Calculated properties

* hexagonal TiB2, (10-11) surface, 10.1 Å thin film: LDA (remark: doubtful: it includes the strain energy of another functional's geometry) γ_surf 3.7 J/m^2
* TiNiSi (No. 189), (10-10) surface, 10.5 Å thin film: BEEF-vdW (remark: doubtful: it includes the strain energy of another functional's geometry) γ_surf 2.6 J/m^2